First-principles data

formula & symmetry & system & functional & calculated band gap [eV] & observed \\
\hline
Pt$_{2}$Pd$_{8}$Bi & No. 12 & - & HSEsol & 0.00 & - \\
(001)-oriented NiCu$_{3}$ surface & No. 59 & 17.2 Å film & r2SCAN & 0.00 & bulk Cu0.75Ni0.25 (alloy, Fm-3m): band gap = 0 eV (metallic, no gap) \\
(010)-oriented SrPd$_{2}$Al surface & No. 59 & 13.7 Å film & vdW-DF & 0.00 & - \\
(101)-oriented PtIn$_{4}$ surface & No. 125 & 8.5 Å film & HSE06 & 0.00 & - \\
(10$\bar{1}$0)-oriented TiMoSi surface & No. 189 & 5.9 Å film & PBEsol & 0.00 & - \\
(100)-oriented BaMgAu$_{2}$Ga surface & No. 119 & 6.6 Å film & r2SCAN+SOC & 0.00 & - \\
Mg$_{2}$MnI$_{6}$ & No. 162 & 2D slab, 2 layers & r2SCAN & 2.76 & - \\
ordered Sc$_{0.5}$In$_{0.5}$N & No. 156 & - & PBEsol & 1.44 & - \\
CoNi2Se4 & C2/m & (001) surface, 10.6 Å film & HSE06 & 0.00 & - \\
(11$\bar{2}$0)-oriented ScSH surface & No. 187 & 8.7 Å film & HSE06 & 2.42 & - \\
(10$\bar{1}$1)-oriented Ru$_{6}$Pt surface & No. 166 & 9.3 Å film & HSE06 & 0.00 & - \\
NiAs-type NbS & P63/mmc & (10-10) surface, 16.9 Å film & HSE06 & 0.00 & - \\